Simulation summary

| formula | symmetry | system | method | result |
|---|---|---|---|---|
| KSnH | P21/m | - | r²SCAN | harmonic average of the effective mass of holes over crystal directions 0.486 m₀ |
| orthorhombic ordered Ga0.75Al0.25P0.25As0.75 | Pmm2, #25 | -0.75% uniaxial strain along [010] | GGA-PBEsol | mean atomic volume 22 Å³/atom |
| tetragonal W2IrRu | P4/mmm, #123 | - | LDA | lowest q = 0 optical phonon frequency ν_opt (minus sign if imaginary) 111.1 cm⁻¹ |
| orthorhombic LaZnAl | Imma, #74 | - | GGA-PBEsol | E_form -0.4 eV/atom |